MoSi2, surface step with line direction [1-11] on the (110) plane, C11b structure, unreconstructed, one layer high, from the vicinal (4 3 -1) surface with terraces 13.7 Å wide, lowest-energy edge termination in PBEsol at midway chemical potentials, whose least coordinated atom is Si with 5 neighbours, stoichiometric by PBEsol (remark: such dipoles came out smaller than the few measured ones) => step-edge dipole p_step per unit cell along the step (positive if the work function drops) -0.140 D
NTi (space group #225), surface step with line direction [011] on the (100) plane, unreconstructed single-layer step, vicinal (9 -1 1) surface, terrace width 13.4 Å, most stable edge termination in PBEsol at mid-range chemical potentials, lowest-coordinated atom 3-fold N, excess of 0.5 N atoms per period relative to bulk plus terraces by r2SCAN+rVV10 on rescaled PBEsol geometries (remark: such dipoles came out smaller than the few measured ones) => step-edge dipole p_step per unit cell along the step (positive if the work function drops) -0.635 D